Calculated properties

In3AlP3As (Pmm2, #25), Te atom occupying an As lattice site, 1 of 4 replaced
functional: r2SCAN
cell length a: 4.135 Å
lattice parameter b: 8.400 Å
unit-cell edge length c: 5.844 Å
average nearest-neighbor distance at the 4-coordinate dopant site: 2.868 Å
relative change in volume per atom: 1.866 %

Y5RuAg4 (P4/mmm), (101) surface, 10.3 Å film
functional: HSE06
N(E) within ~0.2 eV of EF: 0.536 states/eV per atom

ZrTiTa2Si8 (Amm2, #38), neutral H at an interstitial site, 36 atoms per supercell, pure elements as reference
functional: HSE06
remark: doubtful: it includes the strain energy of another functional's geometry
E_form: 1.3 eV

BaAu3Ga2 (P6/mmm, #191)
functional: PET-OMat-S (machine-learned potential)
V/N: 23 Å³/atom

BaSr2CrF8 (P-1), (110) surface, 10.6 Å film
functional: HSE06
magnetization M: 0.3 μB per atom

stannite copper cadmium germanium selenide (I-42m, #121), Bi atom occupying a Cd lattice site, 1 of 5 replaced
functional: r²SCAN0
remark: doubtful
calculated largest Eg near the Fermi energy: 1.301 eV
calculated HOMO-LUMO energy gap ΔEHL: 1.301 eV
experiment: undoped Cu2CdGeSe4 (α, stannite type, I-42m): band gap 1.2 eV

Pd3AsSe (C2/m, #12), (001) surface plane, 6.4 Å thick layer
functional: r2SCAN
vacuum work function: 5.0 eV

MgNbPd6 (P4/mmm, #123), neutral missing Mg atom, 32 atoms per supercell, pure elements as reference
functional: HSE06
remark: doubtful: it includes the strain energy of another functional's geometry
E_form: 3.8 eV

CaMg3Zn (P21/m, #11), (010) surface plane, 8.5 Å thick layer
functional: HISS
remark: doubtful
N(E) within ~0.2 eV of EF: 0.359 states/eV per atom

CuPbAsO4 (P-1, #2), (001) surface plane, 15.0 Å thick layer
functional: HLE16
VBM depth below vacuum: 8.1 eV

La2SbO2 (I4/mmm), (101) surface, 7.7 Å film
functional: PBEsol
remark: doubtful: the cells may differ in a second way, such as a distortion that only some of them made, so their differences needn't come from the stated change
surface formation energy: 0.7 J/m2

Fe3Ni2 (Pmna, #53)
functional: r2SCAN
ΔEf: 0.0 eV/atom

MoV3Se8 (Pm, #6), neutral B at an interstitial site, 24 atoms per supercell, pure elements as reference
functional: SOGGA
remark: doubtful: it includes the strain energy of another functional's geometry
E_form: 0.5 eV

Pt3Ga, (101) film, about 9 Å thick, with Pd for the outermost Pt
functional: PBEsol+DMFT
largest screened d-shell local moment in the paramagnetic phase: 0.039 μB
maximum equal-time d-shell moment: 0.709 μB
quasiparticle mass enhancement factor m*/mb: 1.019

NiAg2Cu5 (Pmmm, #47), neutral C at an interstitial site, 32 atoms per supercell, pure elements as reference
functional: LDA
remark: doubtful: it includes the strain energy of another functional's geometry
E_form: 1.1 eV

pentavanadium octasulfide (C2/m, #12), Li atom occupying a vanadium lattice site (site 1 of 3), 1 of 10 replaced
functional: r2SCAN
substitution energy: 0.1 eV

MgCd2Zn2S5 (Cm), (010) surface, 3.9 Å film
functional: PET-MAD-S 1.6 (machine-learned potential)
surface formation energy: 0.4 J/m2

ordered Sc0.625In0.375N (Pmmm, #47), neutral missing N atom (site 3 of 4), 32 atoms per supercell, pure elements as reference
functional: r2SCAN
E_form: 3.2 eV

CoTe (P4/nmm)
functional: LDA
N(E) within ~0.2 eV of EF: 0.955 states/eV per atom
average band velocity magnitude at EF: 3.056 10⁵ m/s

CaRhAsF (P4/nmm, #129), neutral missing Ca atom, periodic cell with 32 atoms
functional: HSE06
N(E) within ~0.4 eV of EF: 0.261 states/eV per atom

Zn3Al2O6 (R3m, #160), neutral missing Zn atom (site 2 of 3), periodic cell with 44 atoms
functional: r²SCAN+rVV10
total magnetic moment per cell: 1.999 μB
largest local magnetic moment (spin contribution): 0.445 μB

CaLaCo4Ge4 (P4/mmm), (101) surface, 11.1 Å film
functional: r2SCAN
calculated band gap: 0.0 eV

SrZn3Ga2 (P6/mmm), neutral O interstitial, 36-atom cell
functional: r2SCAN
maximum atomic displacement in the host lattice: 0.282 Å

SrZnOTe (P63mc, #186), (11-20) surface plane, 4.2 Å thick layer
functional: SevenNet-0 (machine-learned potential)
surface formation energy: 0.3 J/m2